H in-diffusion at the N-terminated ε-TaN(10-11) surface (hydrogen at 1.2 atoms per nm², moving from its lowest energy minimum at depths up to 2.15 Å to its lowest at depths of 2.15 to 4.3 Å) was studied in BEEF-vdW on rescaled rev-vdW-DF2 geometries (remark: not checked against measurements; the saddle leads to a state with a displaced host atom; not the effective barrier, as the route passes a lower minimum that would trap the atom), where its energy of the saddle point relative to the starting site (without zero-point energy) equals 1.14 eV. subsurface F migration toward the (110) surface of Cu (1.8 F atoms/nm² coverage, out of the favoured site 2.15 to 4.3 Å below the surface into the favoured surface site) was studied in r2SCAN+rVV10 on rescaled rev-vdW-DF2 geometries (remark: not checked against measurements; a whole plane shifted sideways, so it may depend on the slab's size; metastable, as a structure with a displaced host atom lies lower; the saddle leads to a state with a displaced host atom; not the effective barrier, as the route passes a lower minimum that would trap the atom), where its energy of the saddle point relative to the starting site (without zero-point energy) equals 0.05 eV. Within r2SCAN+rVV10 on rescaled rev-vdW-DF2 geometries, outward F diffusion at NiAl(100) (Al-terminated) (subsurface (up to 2.15 Å deep) → surface, most stable site of each, for the weakest-bound F at 10.6 atoms/nm² (7/cell), others still adsorbed) (remark: not checked against measurements; the saddle leads to a state with a displaced host atom; not the effective barrier, as the route passes a lower minimum that would trap the atom) is found to have an energy of the saddle point relative to the starting site (without zero-point energy) of 0.07 eV. Within rev-vdW-DF2, outward Si migration at ferromagnetic Ni(100) (1.8 Si atoms/nm² coverage, out of the favoured site 2.15 to 4.3 Å below the surface into the favoured surface site) (remark: not checked against measurements; metastable, as a structure with a displaced host atom lies over 1 eV lower; the saddle leads to a state with a displaced host atom; not the effective barrier, as the route passes a lower minimum that would trap the atom) is found to have an energy of the saddle point relative to the starting site (without zero-point energy) of 0.12 eV.